We ran r2SCAN with HSE06 band edges on K_Al in YAG (yttrium aluminum garnet) (space group Ia-3d) (Wyckoff 16a site with 6 O neighbours, mean distance 1.92 Å, under the most favourable growth conditions, Δμ_K = -2.2 eV and Δμ_Al = -6.85 eV relative to the elemental phases) (remark: not converged with the cell's size; not checked against measurements) and found that its formation energy with Fermi level at valence band top (charge +2) is 5.60 eV and its formation energy with Fermi level at valence band top (charge 0) is 7.75 eV. We ran PBEsol ΔSCF on r2SCAN+rVV10 geometries on a Mo atom (bonded to 6 C, and to 2 Cu of the surface) of intact adsorbed Mo(CO)6 on pristine Cu2O (111) facet (surface coverage 0.81 nm⁻²) (remark: its lab check passed, but had no case like this; another termination may be more stable; the surface is metastable, as it has a lower form; partly dissociated, with a bond stretched by over 18%; includes a rearrangement of the slab; its calibration, in a metal, may not carry over; a bond of the surface opens; less sure, as electrons probably drifted into a level that the hole pulls down; less sure for a transition metal in a compound) and found that its core-level Mo 3d5/2 binding energy (from the vacuum level of the adsorbate-free surface, calibrated to one measured line) is 233.74 eV. When (Ga, Lu) co-doped layered hexagonal AlN with 12.5% Ga and 12.5% Lu on the cation sites, layers held flat (unstressed, disorder represented by a single Al36Ga6Lu6N48 quasirandom cell) is calculated with r2SCAN+rVV10 (remark: not checked against measurements), the lattice constant a is 3.373 Å and the lattice constant c is 4.292 Å. When Mo(CO)6* on rutile TiO2(110) chlorinated with 2.6 on-top and 2.6 bridging Cl per nm² (molecular adsorption, coverage 0.87 nm⁻²) is calculated with r2SCAN+rVV10, the net Bader charge on the adsorbate is 0.02 e and the vacuum level shift on adsorption is -0.53 eV. When the reaction Ti-O + NH3 → Ti-NH2 + H-O of one molecule with one Ti-O bond in non-crystalline TiSi2O6 (for one 1.82 Å Ti–O bond chosen for its low-energy transition state, attacked Ti coordinated by 4 O, leaving O by 2 Ti, Ti–O–Ti angle 131°) is calculated with PBE0-D3(BJ) on r2SCAN+rVV10 geometries (remark: barely checked against measurements; a learned potential made the glass; other bonds change too; probably about 0.2 eV too low, to judge by coupled cluster on molecules; the search is unsure in glasses with a metal; a higher saddle may lie on the way), the transition-state energy (relative to the free gas and the empty glass) is 0.13 eV and the activation barrier (from the molecule's lowest state beside the bond) is 1.00 eV. When Ni_In at the In core of the Lomer edge dislocation in cubic indium(III) phosphide (space group F-43m) (Burgers vector 1/2⟨110⟩, line along ⟨110⟩, glide plane (001), core structure: 5/7 ring, one defect per 16.7 Å of line) is calculated with HSE06 on r2SCAN geometries (remark: the same calculation in r2SCAN missed its lab check in Si; may be much too strong, as the cell's other dislocations add to the shear; includes the potential of a charged line, which depends on the cell; the crystal between the cell's cores is strongly sheared), the binding energy to the dislocation (positive if they attract, Fermi level 0.59 eV above the valence band) is 0.72 eV and the binding energy to the dislocation (positive if they attract, Fermi level 0.91 eV above the valence band) is 0.22 eV. We ran PBE0-D3(BJ) on the gas-phase reaction CF2C(OH)CHC(CF3)OH → CF3C(O)CHC(CF2)OH + H (remark: not checked against measurements) and found that its reaction enthalpy at 298 K is 274.4 kJ/mol and its reaction entropy at 298 K and 1 bar is 116 J/(mol K). When a S_N-Si_Al pair in 2H-aluminum nitride (charge +1, spin 1/2, about Cs symmetry, nucleus: Al with 4 N at 1.89 to 1.93 Å, 3.28 Å from the atom with the most spin) is calculated with DD-PBE0 on HSE06 geometries (remark: the isotropic part lacks core polarization), the isotropic ²⁷Al hyperfine coupling a is 54.7 MHz and the axial ²⁷Al hyperfine coupling b (A∥ = a + 2b) is 2.60 MHz. When an intermediate of the gas-phase ligand exchange MoO2I2 + Al(N(CH3)2)3 → MoO2(N(CH3)2)I + Al(N(CH3)2)2I (singlet state, after bond formation but before bond cleavage) is calculated with ωB97X-D3(BJ), the Mo-I distance (bond that the reaction breaks) is 2.83 Å, the Mo-I Mayer bond order (bond that the reaction breaks) is 0.75, the Al-N distance (bond that the reaction breaks) is 1.96 Å, the Al-N Mayer bond order (bond that the reaction breaks) is 0.58, the Mo-N distance (bond that the reaction forms) is 2.15 Å and the Mo-N Mayer bond order (bond that the reaction forms) is 0.62. When the gas-phase abstraction SiCl(CH3)3 + Cl → SiCl(CH2)(CH3)2 + HCl is calculated with transition-state theory with Eckart tunneling on PW6B95-D3(BJ)//ωB97X-D3(BJ), the log10 of the rate constant in cm³ molecule⁻¹ s⁻¹ (100 °C, high-pressure limit) is -9.8, the log10 of the rate constant in cm³ molecule⁻¹ s⁻¹ (200 °C, high-pressure limit) is -10.1, the log10 of the rate constant in cm³ molecule⁻¹ s⁻¹ (300 °C, high-pressure limit) is -10.3 and the log10 of the rate constant in cm³ molecule⁻¹ s⁻¹ (400 °C, high-pressure limit) is -10.4. We ran PBEsol on rescaled r2SCAN geometries on a freestanding 0.47 nm thick membrane with (111) surface orientation, made of cubic scandium trialuminide (space group Pm-3m) (2 atomic layers thick, [1-21] transport direction, T = 300 K) (remark: not checked against measurements) and found that its ballistic conductance per width (Fermi level shifted by +0.2 eV) is 5.07 G₀/nm. We ran r2SCAN+rVV10 on r2SCAN geometries on an extra Ti atom in amorphous Si2N2O (charge 0, mean over cells' lowest sites) (remark: not checked against measurements; a learned potential made the glass; the guest binds to a flaw of the glass in some cells; the glass settled further in some cells) and found that its solution energy (against bulk Ti) is -0.54 eV and its solution energy (against a free Ti atom) is -5.41 eV. When an In atom (bonded to 5 O at 2.08 to 2.16 Å) in amorphous In-Ga oxide (In:Ga = 2:1) (defect-free, quenched sample 7) is calculated with r2SCAN meta-GGA (remark: such values missed their lab check, which had only other elements; a learned potential made the glass), the quadrupole coupling C_Q of ¹¹⁵In is 120 MHz and the field-gradient asymmetry η is 0.40. When a RuAl(110)/Pca2_1-Hf0.5Zr0.5O2(001)/RuAl(110) heterostructure under short-circuit boundary conditions (8 cation planes thick, ordered alloy, CsCl-type RuAl strained to fit the film, abrupt single-domain model, polarization counted from cubic fluorite, with 1 O added for each outermost cation at its top interface, polarized toward the top interface) is calculated with PBEsol with a finer k-mesh on r2SCAN+rVV10 geometries (remark: the same calculation in HSE06 missed its lab check), the electron barrier (interface that the polarization points away from) is 1.38 eV, the electron barrier (interface that the polarization points toward) is 1.32 eV, the hole barrier (interface that the polarization points away from) is 2.66 eV and the hole barrier (interface that the polarization points toward) is 2.72 eV. When Zn+Ge co-substituted AlN in the zinc blende structure (cation site fractions: Zn 4.17%, Ge 4.17%) (unstressed, disorder represented by a single Al44Zn2Ge2N48 quasirandom cell) is calculated with HSE06 on r2SCAN+rVV10 geometries (remark: not checked against measurements), the highest filled level relative to the wurtzite phase's (aligned at the anions) is 0.70 eV and the lowest empty level relative to the wurtzite phase's (aligned at the anions) is -0.94 eV. When the reaction PH2* + H* → PH* + H2(g) (elimination from an adsorbed fragment; the group's H leaves with the other site's H, and its P atom bonds to that site) at two bonded surface atoms (Ga-PH2 and As-H) on otherwise clean GaAs(110) surface (in-plane supercell area 1.35 nm²) is calculated with r2SCAN+rVV10, the zero-point correction to the reaction energy (to the separated products) is -0.14 eV. When an O atom (neighbours Ga at 1.82 Å (which has 4 O), In at 2.08 Å (6 O), In at 2.13 Å (5 O)) in a-In–Ga–Zn–O with cation ratio In:Ga:Zn = 3:1:1 (melt-quench model no. 6, without defects) is calculated with LAK ΔSCF on r2SCAN geometries (remark: not checked against measurements; a learned potential made the glass), the core-level O 1s binding-energy shift (relative to its element's mean in the defect-free film) is -0.04 eV. When RuCl2(CO)3 adsorbed on CsCl-type RuSi(110), Ru/Si termination, Si precoverage 14.4 nm⁻² (slab cell with a surface area of 0.97 nm²) is calculated with RPBE//rev-vdW-DF2 (remark: the same calculation in rev-vdW-DF2 missed its lab check on clean surfaces; the surface itself rearranges), the adsorption energy (negative if bound) is -1.03 eV and the change in adsorption energy from the clean surface (positive if weaker) is 0.15 eV. When Bi6/MoS2 monolayer, freestanding, with 1 in 16 top S atoms vacant (no reaction with the surface) is calculated with HSE06+D3(BJ)//r2SCAN+rVV10 (remark: the same calculation in r2SCAN+rVV10 missed its lab check; only one of the forms has an atom in the vacancy; the flat form isn't level), the energy of the heaped or upright form less the flat-lying form is -3.79 eV. We ran PBEsol on r2SCAN geometries on In migration by the vacancy mechanism in TaN (space group P-6m2) (on N's site, paired with a vacancy of N) (remark: not checked against measurements; may not be converged with the cell's size; a structure wasn't relaxed in its final electronic state) and found that its solute-vacancy binding energy (positive if they attract) is 0.90 eV. When Co_i in tetragonal hafnia (space group P4_2/nmc) is calculated with HSE06 hybrid DFT (remark: a lower state may be missing; this method missed its lab check on levels), the emission width at 300 K (hole capture at charge +1) is 0.65 eV. We ran rev-vdW-DF2 on Si2H6 on Si/Ru(10-15) at an Si precoverage of 5.9 atoms/nm² (slab cell with a surface area of 1.35 nm²) (remark: this method missed its lab check on clean surfaces; an adsorbate has partly split; an adsorbed state may be short-lived; it may split as it lands) and found that its adsorption energy (negative if bound) is -3.37 eV. When Cl elimination from adsorbed Si2Cl6 to adsorbed SiCl2SiCl3 on Si-terminated PtSi(011) (lattice axes b < a < c) carrying 5.1 F/nm² (slab cell with a surface area of 1.58 nm²) is calculated with rev-vdW-DF2 (remark: this method missed its lab check on clean surfaces' barriers; the layer rearranges into a higher form than its reference, and a lower one may exist), the activation barrier from the adsorbed reactant is 2.81 eV, the energy of the transition state relative to the gas-phase reactant is 2.40 eV and the energy of the transition state less that on the clean surface, both relative to the gas is 2.49 eV. We ran DD-PBE0 on HSE06 geometries on a Ge_Y-N_O pair in cubic yttria (space group Ia-3) (charge -1, spin 1/2, on the Y site with 6 O at a mean 2.28 Å, about C1 symmetry, nucleus: O with 3 Y at 2.15 to 2.21 Å, 2.84 Å from the atom with the most spin) (remark: this charge is never the stable one) and found that its isotropic ¹⁷O hyperfine coupling a is -10.7 MHz, its axial ¹⁷O hyperfine coupling b (A∥ = a + 2b) is -2.31 MHz, its quadrupole coupling eQVzz/h of ¹⁷O is 0.84 MHz and its net spin on the atom (in its Voronoi cell) is 0.019 electrons.